1. MgCdGa4O8 (F-43m): DFT-LDA atomic volume 10.8 A^3/atom
2. monoclinic Hg4Cr2As3I3 (Pm, No. 6), -0.75% biaxial strain in the (100) plane: DFT (PBEsol) atomic volume 29.9 A^3/atom
3. monoclinic MgZn2O3 (C2/m, No. 12): DFT (PBEsol) unit-cell parameter a 15.62 Å, cell length b 3.013 Å, length of lattice vector c 5.199 Å, crystallographic density Dx 5.843 g/cm3, average nearest-neighbour interatomic distance 2.114 Å, cell angle beta (conventional cell) 109.4 °
4. LaFe4P12 (Im-3): DFT (r2SCAN) (remark: doubtful: it includes the strain energy of another functional's geometry) E_form -0.55 eV per atom
5. Ga2Al2AsSb3 (Pm), on the lattice of Ga2Al2PSb3: DFT (PBEsol) average nearest-neighbour interatomic distance 2.543 Å, average As-site bond length (4 nearest neighbors) 2.487 Å
6. HfZrS2Se2, 2D sheet, -2% biaxial strain in its plane: LDA (VWN) calculated smallest valence-to-conduction band gap at the same k-point 0.363 eV
7. monoclinic ScIn4AlN6 (Cm, No. 8), -1% uniaxial strain along [100]: PET-MAD-S 1.6 (machine-learned potential) atomic volume 14.4 A^3/atom
8. GeBi2Te4, sheet, +1.5% biaxial strain in its plane: DFT (PBEsol) (remark: doubtful) electron affinity χ 5.24 eV
9. hexagonal NaNbS2 (P63/mmc, No. 194), on the lattice of NaNbSe2: DFT (PBE) modulus of rigidity (Hill average) 29.17 GPa, VRH-averaged elastic modulus E 69.78 GPa, elastic stiffness coefficient c11 107.4 GPa, elastic stiffness coefficient c12 24.01 GPa, elastic stiffness coefficient c13 4.61 GPa
10. orthorhombic Mg7SSe6 (Imm2, No. 44): MACE-MPA-0 (machine-learned potential) (remark: without LO-TO splitting) highest-frequency Γ mode without LO–TO splitting 346 cm^-1
11. cubic SrCaScTcO6 (F-43m, No. 216): MACE-MPA-0 (machine-learned potential) atomic volume 12.9 A^3/atom
12. α-Ti, -0.8% biaxial strain in the (10-10) plane: MEAM (force field) strain energy Es 1.308 meV/atom, avg. in-plane stress (+ = tension) -1.501 GPa